Task: estimate the PET-MAD-S 1.6 (machine-learned potential) result for copper(II) selenide (#194) (relaxed from the NiAs structure type) (remark: doubtful: it includes the strain energy of another functional's geometry).
Answer: relative energy vs. the P63/mmc polymorph 105.1 meV per atom

Q: What does SCAN give for ZrN (P-6m2) (remark: doubtful: it includes the strain energy of another functional's geometry)?
A: The relative energy vs. the P63/mmc polymorph is 359.9 meV per atom.

Q: What does PBEsol give for 9R-barium germanate?
A: The relative energy vs. the P63/mmc polymorph is -25.05 meV per atom and the orientationally averaged effective hole mass (harmonic average) is 1.610 m₀.

Q: What does MACE-MPA-0 (machine-learned potential) give for BaCO3 (R3m)?
A: The relative energy vs. the P63/mmc polymorph is -88.48 meV per atom.

Q: What does PBEsol give for fluorite silica (remark: doubtful: it includes the strain energy of another functional's geometry)?
A: The relative energy vs. the P63/mmc polymorph is 809.9 meV per atom.

Q: What does r²SCAN give for Ba3Ca (Pm-3m)?
A: The relative energy vs. the P63/mmc polymorph is 8.51 meV per atom.

Q: What does PBE give for indium monosulfide (#12) (remark: doubtful: it includes the strain energy of another functional's geometry)?
A: The relative energy vs. the P63/mmc polymorph is 31.73 meV per atom.

Task: estimate the PBEsol result for cubic barium zirconate (initialized in the R3m phase).
Answer: relative energy vs. the P63/mmc polymorph -65.00 meV per atom